DFT-r2SCAN gives Zr3C2 (space group P-3m1, trigonal) (remark: without LO-TO splitting) a highest-frequency Γ mode without LO–TO splitting of 562 cm^-1.

vdW-DF-cx gives Mg2SnZnO4 (space group Pmm2, orthorhombic) (remark: without LO-TO splitting) a highest-frequency Γ mode without LO–TO splitting of 526 cm^-1.

PET-MAD-S 1.6 (machine-learned potential) predicts that Zr3CuAl3Si2 (space group P-62m, hexagonal) (remark: without LO-TO splitting) has a highest-frequency Γ mode without LO–TO splitting of 340 cm^-1.

DFT-r2SCAN predicts that Ba2CdB2O6 (space group C2/m, monoclinic) (remark: without LO-TO splitting) has a highest-frequency Γ mode without LO–TO splitting of 1229 cm^-1.